{"formula": "(101) surface of α-cristobalite SiO2 with 4.9 Q³ silanols per nm²", "case": "reaction La-O-H* + LaCp3 → La-O-La(C5H5)2* + CpH (next cycle's ligand exchange; following O-H* + LaCp3 → O-La(C5H5)2* + CpH and then O-La(C5H5)2* + H2O → O-La(C5H5)(OH)* + CpH and then O-La(C5H5)(OH)* + H2O → O-La(OH)2* + CpH; the grafted La is bonded to two O and two OH of the surface), 1.63 nm² supercell", "xc": "rev-vdW-DF2//r2SCAN+rVV10", "remark": "r2SCAN+rVV10 missed its lab check on barriers; a higher saddle may lie on the way; the reference surface relaxed to a lower form; the starting fragment isn't quite the equation's", "activation barrier (from the adsorbed state) [eV]": 0.84, "transition-state energy (relative to the separated reactants) [eV]": -0.64, "reverse barrier (from the adsorbed products) [eV]": 0.53}
{"formula": "(100)-oriented MgO with a clean surface", "case": "ligand transfer O* + COF2 → O-COF* + F*, which hands F to a top Mg atom (originally bonded to 5 O), 1.41 nm² surface cell", "xc": "r2SCAN+rVV10", "remark": "not checked against measurements; a lower path may exist; the saddle may be that of another motion", "activation barrier (from the adsorbed state) [eV]": 0.72, "transition-state energy (relative to the separated reactants) [eV]": -0.80, "reverse barrier [eV]": 0.01}
{"formula": "amorphous Si3N4 with 4.3 NH2 and 4.3 NH per nm²", "case": "reaction N-H* + SiH3(NiPr2) → N-SiH3* + HNiPr2 (first ligand exchange), 1.16 nm² supercell", "xc": "r2SCAN+rVV10", "remark": "this method missed its lab check on barriers; its edge-sharing tetrahedra may be unusually reactive; one patch of a glass that a learned potential made", "activation barrier (from the adsorbed state) [eV]": 1.20, "transition-state energy (relative to the separated reactants) [eV]": 0.50, "reverse barrier (from the adsorbed products) [eV]": 1.43, "overall barrier (largest rise from any state to a later one, desorption included) [eV]": 1.20}
{"formula": "Si(100)-(2×1), with one I on each dimer atom", "case": "etch step (*Si)2(*SiI)SiI + H2O(g) → (*Si)2SiI(OH) + *SiHI (H2O breaking the Si-Si dimer bond), 1.18 nm² cell", "xc": "HSE06-D3(BJ)//r2SCAN+rVV10 with a ωB97M-V cluster correction", "remark": "r2SCAN+rVV10 missed its lab check on barriers; a higher saddle may lie on the way; a lower path may exist; includes the strain of a crowded layer", "activation barrier (from the adsorbed state) [eV]": 2.42, "transition-state energy (relative to the separated reactants) [eV]": 2.25, "reverse barrier [eV]": 1.70}
{"formula": "pristine monoclinic WO3(001)", "case": "etch step SOCl2(g) → 2 Cl (each on 1 W) + SO (on 1 O) (SOCl2 breaking its S-Cl bond), 1.08 nm² surface cell", "xc": "RPBE//r2SCAN+rVV10", "remark": "not checked against measurements", "activation barrier (from the adsorbed state) [eV]": 0.87, "transition-state energy (relative to the separated reactants) [eV]": 1.29, "reverse barrier [eV]": 0.15, "overall barrier (largest rise from any state to a later one) [eV]": 1.29}
{"formula": "bare Ta(110) surface", "case": "reaction NMe2* → MeN=CH2* + H* (ligand's decomposition on a metal; following HNMe2 → NMe2* + H), 1.23 nm² surface cell", "xc": "RPBE//r2SCAN+rVV10", "remark": "the saddle may be that of another motion; the starting surface has a lower form", "activation barrier (largest rise from a minimum to a saddle) [eV]": 0.13}
{"formula": "Ge(111) with a single hydrogen atom chemisorbed on each first-layer germanium atom", "case": "etch step (*Ge)2GeH2 → the surface without it + GeH2(g) (GeH2 leaving; once the site has reacted with 1 H2), 1.25 nm² surface cell", "xc": "r2SCAN+rVV10", "remark": "this method missed its lab check on barriers; a lower path may exist; includes the relief of any strain from the step before; no saddle was found", "activation barrier [eV]": 3.45}
{"formula": "amorphous phase of Zr2Al2O7", "case": "reaction Zr-O + NH3 → Zr-NH2 + H-O of one molecule with one Zr-O bond, one typical site: 2.17 Å bond, attacked Zr with 7 O neighbors, leaving O with 1 Al and 2 Zr neighbors, angles to the bond 97° and 107°", "xc": "rev-vdW-DF2 on r2SCAN+rVV10 geometries", "remark": "barely checked against measurements; a learned potential made the glass; other bonds change too; probably about 0.2 eV too low, to judge by coupled cluster on molecules; the search is unsure in glasses with a metal; includes the molecule's move from another atom, where it may react more easily; the attacked bond doesn't fully break", "activation barrier (from the molecule's lowest state beside the bond) [eV]": 2.04}
{"formula": "otherwise clean InAs(110)", "case": "reaction C2H5* + H* → C2H6(g) (recombinative desorption) at two bonded surface atoms (In-C2H5 and As-H), 1.57 nm² cell", "xc": "rev-vdW-DF2//r2SCAN+rVV10", "remark": "r2SCAN+rVV10 missed its lab check on barriers", "activation barrier [eV]": 1.35, "reverse barrier (from the adsorbed products) [eV]": 2.12}
{"formula": "amorphous HfO2 with 6.7 F per nm²", "case": "ligand transfer F* + SiCl3(CH3) → Cl* + SiFCl2(CH3), which hands Cl to a top Hf atom (originally bonded to 5 F and 1 O), 1.19 nm² cell", "xc": "RPBE//r2SCAN+rVV10", "remark": "r2SCAN+rVV10 missed its lab check on barriers; one patch of a glass that a learned potential made; the barrier may be largely the molecule's release from another site; the surface is metastable, as it has a lower form", "activation barrier (from the adsorbed state) [eV]": 0.75, "transition-state energy (relative to the separated reactants) [eV]": 1.07, "reverse barrier (from the adsorbed products) [eV]": 0.67, "overall barrier (largest rise from any state to a later one, desorption included) [eV]": 1.07}
{"formula": "amorphous phase of La2Hf2O7", "case": "reaction Hf-O + H2 → Hf-H + H-O of one molecule with one Hf-O bond, at the bond giving the lowest saddle point located", "xc": "r2SCAN on r2SCAN+rVV10 geometries", "remark": "barely checked against measurements; a learned potential made the glass; probably about 0.2 eV too low, to judge by coupled cluster on molecules; the search is unsure in glasses with a metal; the molecule may have easier ways to react", "activation barrier (from the molecule's lowest state beside the bond) [eV]": 0.12}
{"formula": "AlN(10-10), with one NH2 on each top Al and one H on each top N", "case": "etch step *Al + *NH2 + HCl(g) + H2O(g) → *Al-Cl + H2O(g) + NH3(g) (HCl turning NH2 into NH3, with H2O as the proton's relay), 0.93 nm² cell", "xc": "r2SCAN+rVV10", "remark": "not checked against measurements; a higher saddle may lie on the way; the saddle covers only a later part of the step", "activation barrier (from the start of the path) [eV]": 1.35, "transition-state energy (relative to the separated reactants) [eV]": -1.05, "overall barrier (largest rise from any state to a later one, desorption included) [eV]": 1.48}
{"formula": "fluorinated (10-10) facet of wurtzite-phase ZnO carrying 11.9 F per square nanometre", "case": "ligand transfer F* + SnCl2 → Cl* + SnFCl, which hands Cl to a top Zn atom (originally bonded to 4 F and 1 O), 1.34 nm² surface cell", "xc": "r2SCAN+rVV10", "remark": "this method missed its lab check on barriers; a higher saddle may lie on the way; a lower path may exist; no saddle was found; the surface is metastable, as it has a lower form", "activation barrier (from the start of the path) [eV]": 0.00}
{"formula": "4H-SiC(0001), with one H on each top Si atom", "case": "etch step (*C)3Si• + CH3F(g) → (*C)3SiF + CH3(g) (the dangling bond taking F from CH3F), 0.98 nm² cell", "xc": "RPBE//r2SCAN+rVV10", "remark": "r2SCAN+rVV10 missed its lab check on barriers; a barrierless path may exist; on the hexagonally stacked one of this polytype's two terraces; semilocal DFT tends to lower or remove radicals' barriers", "activation barrier (from the adsorbed state) [eV]": 0.67, "transition-state energy (relative to the separated reactants) [eV]": 0.70, "reverse barrier (from the adsorbed products) [eV]": 2.10}
{"formula": "bare W(110) surface", "case": "reaction CCTBA → CO* + C11H10Co2O5* (dissociative adsorption), 1.13 nm² surface cell", "xc": "rev-vdW-DF2//r2SCAN+rVV10", "remark": "r2SCAN+rVV10 missed its lab check on barriers; a higher saddle may lie on the way; the saddle may be that of another motion", "activation barrier (from the adsorbed state) [eV]": 3.02, "transition-state energy (relative to the separated reactants) [eV]": -4.68, "reverse barrier [eV]": 0.56}
{"formula": "hydrogen-containing amorphous carbon (36 at.% H, cell formula C96H54)", "case": "reaction C=C + NH3 → C(NH2)-CH of one molecule with one C=C bond, at the bond giving the lowest saddle point located", "xc": "PBE0-D3(BJ) on r2SCAN+rVV10 geometries", "remark": "barely checked against measurements; the glass is a bond-switching model; probably about 0.2 eV too low, to judge by coupled cluster on molecules", "activation barrier (from the molecule's lowest state beside the bond) [eV]": 2.06}
{"formula": "(110)-oriented GaP with a clean surface", "case": "etch step (*Br)(*P)GaBr2 → the surface without it + GaBr3(g) (GaBr3 leaving; once the site has reacted with 3 Br2), 1.25 nm² surface cell", "xc": "HSE06-D3(BJ)//r2SCAN+rVV10", "remark": "not checked against measurements; no saddle was found", "activation barrier [eV]": 1.48, "overall barrier (largest rise from any state to a later one, desorption included) [eV]": 1.48}
{"formula": "fivefold-coordinated site on ScF3(100)", "case": "ligand transfer F* + Al(CH3)3 → CH3* + AlF(CH3)2, which hands CH3 to a top Sc atom (originally bonded to 5 F), 1.62 nm² surface cell", "xc": "ωB97M-V//r2SCAN+rVV10", "remark": "r2SCAN+rVV10 missed its lab check on barriers; a lower path may exist; no saddle was found", "activation barrier (from the adsorbed state) [eV]": 2.54}
{"formula": "otherwise clean Ge(001)-2×1 with one Ga atom as the first atom's dimer partner", "case": "reaction H* + H* → H2(g) (recombinative desorption) at neighbouring atoms of two dimers in one row (Ge-H and Ge-H), 2.56 nm² surface cell", "xc": "rev-vdW-DF2//r2SCAN+rVV10", "remark": "r2SCAN+rVV10 missed its lab check on barriers", "activation barrier [eV]": 1.29, "reverse barrier (from the adsorbed products) [eV]": 0.46}
{"formula": "hydroxylated α-Al2O3(0001) slab carrying 15.3 bridging OH groups per square nanometre", "case": "reaction O-SiHCl2* + H2O → O-SiHCl(OH)* + HCl (co-reactant's ligand exchange; following O-H* + SiHCl3 → O-SiHCl2* + HCl; the grafted Si is bonded to one O of the surface), 1.37 nm² supercell", "xc": "RPBE//r2SCAN+rVV10", "remark": "r2SCAN+rVV10 missed its lab check on barriers", "activation barrier (from the adsorbed state) [eV]": 0.61, "transition-state energy (relative to the separated reactants) [eV]": 0.38, "reverse barrier (from an intermediate) [eV]": 0.43, "overall barrier (largest rise from any state to a later one, desorption included) [eV]": 0.61}
{"formula": "(0001) surface of GaN, hydrogen-terminated away from the reaction site", "case": "reaction H2O(g) + C2H5* → OH* + C2H6(g) (exchange with a surface group; the molecule's H atom bonds to the surface group's C atom, and the rest of the molecule stays on the surface) at a surface Ga atom, three-quarters of the surface atoms H-terminated, an adjacent Ga among them, A = 1.05 nm² per cell", "xc": "HSE06-D3(BJ)//r2SCAN+rVV10", "remark": "not checked against measurements", "activation barrier (from the adsorbed state) [eV]": 1.02, "transition-state energy (relative to the separated reactants) [eV]": -0.32, "reverse barrier (from the adsorbed products) [eV]": 0.60}
{"formula": "ZrO2(-111) (monoclinic, fluorinated surface, 18.0 F/nm²)", "case": "ligand transfer F* + SiCl4 → Cl* + SiFCl3, which hands Cl to a top Zr atom (originally bonded to 5 F and 3 O; already with 1 Cl in place of as many F), 1.33 nm² surface cell", "xc": "RPBE//r2SCAN+rVV10", "remark": "r2SCAN+rVV10 missed its lab check on barriers; a higher saddle may lie on the way; the starting surface has a lower form; the surface is metastable, as it has a lower form", "activation barrier (from the adsorbed state) [eV]": 2.18, "transition-state energy (relative to the separated reactants) [eV]": 2.52, "reverse barrier (from the adsorbed products) [eV]": 0.78}
{"formula": "bare tetragonal W2N(001), of the β-Mo2N type", "case": "etch step *NH + HF(g) → F (on 1 W) + *NH-H (HF splitting its H-F bond; once the site has reacted with 1 HF), 1.46 nm² surface cell", "xc": "RPBE//r2SCAN+rVV10", "remark": "not checked against measurements; a higher saddle may lie on the way; its electronic state is in doubt; the saddle covers only a later part of the step; the surface is metastable, as it has a lower form", "activation barrier (from the adsorbed state) [eV]": 0.29, "transition-state energy (relative to the separated reactants) [eV]": -0.04}
{"formula": "clean (110)-oriented GaAs surface", "case": "reaction H2O(g) → OH* + H* (dissociative adsorption; OH goes to the Ga atom and H to the As atom) at two bonded surface atoms (bare Ga and bare As), 1.35 nm² surface cell", "xc": "r2SCAN+rVV10", "remark": "this method missed its lab check on barriers", "activation barrier (from the adsorbed state) [eV]": 1.53, "transition-state energy (relative to the separated reactants) [eV]": 0.56, "reverse barrier [eV]": 0.62}
{"formula": "OH- and H-capped Si0.5Ge0.5(100) (OH on the Si, H on the Ge of each dimer, on alternate sides of the row)", "case": "reaction O-H* + SiH3(NiPr2) → O-SiH3* + HNiPr2 (first ligand exchange), 1.22 nm² surface cell", "xc": "r2SCAN+rVV10", "remark": "this method missed its lab check on barriers; one random arrangement of the alloy", "activation barrier (from the adsorbed state) [eV]": 0.40, "transition-state energy (relative to the separated reactants) [eV]": -0.33, "reverse barrier (from the adsorbed products) [eV]": 0.86, "overall barrier (largest rise from any state to a later one, desorption included) [eV]": 0.40}
{"formula": "amorphous phase of La2O3", "case": "reaction La-O + H2O → La-OH + H-O of one molecule with one La-O bond, one La–O bond (2.45 Å, chosen for a low saddle-point energy), La under attack 6-fold coordinated by O, leaving O 4-fold by La at 91°, 102° and 152° to the bond", "xc": "r2SCAN+rVV10", "remark": "barely checked against measurements; a learned potential made the glass; other bonds change too; probably about 0.2 eV too low, to judge by coupled cluster on molecules; the search is unsure in glasses with a metal; next to no barrier is left with zero-point energy; the attacked bond doesn't fully break", "activation barrier (from the molecule's lowest state beside the bond) [eV]": 0.04}
{"formula": "TiN(111), with a full layer of NH in the places of the next N", "case": "reaction N-Ti(NEtMe)3* + NH3 → N-Ti(NH2)(NEtMe)2* + HNEtMe (co-reactant's ligand exchange; following N-H* + Ti(NEtMe)4 → N-Ti(NEtMe)3* + HNEtMe; the grafted Ti is bonded to one N of the surface), 0.93 nm² cell", "xc": "rev-vdW-DF2//r2SCAN+rVV10", "remark": "r2SCAN+rVV10 missed its lab check on barriers; a lower path may exist", "activation barrier (from the adsorbed state) [eV]": 1.81, "transition-state energy (relative to the separated reactants) [eV]": 1.49, "reverse barrier (from an intermediate) [eV]": 2.36, "overall barrier (largest rise from any state to a later one, desorption included) [eV]": 1.81}
{"formula": "fluorinated anatase TiO2(101), with 5.2 terminal F and 5.2 bridging F per nm²", "case": "etch step *TiF + HCl(g) → *TiF-Cl + H (on 1 O), where Cl is shared with Ti (HCl splitting its H-Cl bond), at a site with one Ti that starts bonded to O at 1.86, O at 1.93, O at 1.93, O at 1.96, O at 2.00 and F at 1.98 Å, 1.16 nm² cell", "xc": "HSE06-D3(BJ)//r2SCAN+rVV10", "remark": "not checked against measurements; a lower path may exist", "activation barrier (from the adsorbed state) [eV]": 2.24, "transition-state energy (relative to the separated reactants) [eV]": 2.01, "reverse barrier [eV]": 0.82, "overall barrier (largest rise from any state to a later one) [eV]": 2.24}
{"formula": "(100)-oriented NiO with a clean surface", "case": "etch step CH3F(g) → CH3 (on 1 Ni) + F (on 1 Ni) (CH3F breaking its C-F bond), 1.38 nm² surface cell", "xc": "rev-vdW-DF2//r2SCAN+rVV10", "remark": "not checked against measurements; no Hubbard U", "activation barrier (from the adsorbed state) [eV]": 1.61, "transition-state energy (relative to the separated reactants) [eV]": 1.27, "reverse barrier [eV]": 1.52, "overall barrier (largest rise from any state to a later one) [eV]": 1.61}
{"formula": "bare germanium (001) wafer surface, 2×1 reconstructed", "case": "reaction SiH3Cl(g) → SiH2Cl* + H* (dissociative adsorption; SiH2Cl goes to the Sn atom and H to the Ge atom) at neighbouring atoms of two dimers in one row (bare Ge and bare Sn), 2.56 nm² surface cell", "xc": "r2SCAN+rVV10", "remark": "this method missed its lab check on barriers", "activation barrier (from the adsorbed state) [eV]": 0.63, "transition-state energy (relative to the separated reactants) [eV]": 0.24, "reverse barrier [eV]": 1.20, "overall barrier (largest rise from any state to a later one) [eV]": 0.63}
{"formula": "ZnF2(110)", "case": "ligand transfer F* + GeCl4 → Cl* + GeFCl3, which hands Cl to a top Zn atom (originally bonded to 5 F), 1.65 nm² cell", "xc": "rev-vdW-DF2//r2SCAN+rVV10", "remark": "r2SCAN+rVV10 missed its lab check on barriers", "activation barrier (from the adsorbed state) [eV]": 0.53, "transition-state energy (relative to the separated reactants) [eV]": -0.11, "reverse barrier (from the adsorbed products) [eV]": 0.21}
{"formula": "bare β-Ga2O3(010) slab", "case": "etch step *GaF + HF(g) → *GaF-F + H (on 1 O), where F is shared with Ga (HF splitting its H-F bond; once the site has reacted with 1 HF), 1.37 nm² surface cell", "xc": "rev-vdW-DF2//r2SCAN+rVV10", "remark": "not checked against measurements; a barrierless path may exist; a higher saddle may lie on the way; a lower path may exist; a surface atom is also pulled from its site; the molecule first splits at other atoms; the saddle covers only a later part of the step; the surface is metastable, as it has a lower form", "activation barrier (from the start of the path) [eV]": 0.58, "transition-state energy (relative to the separated reactants) [eV]": -0.88}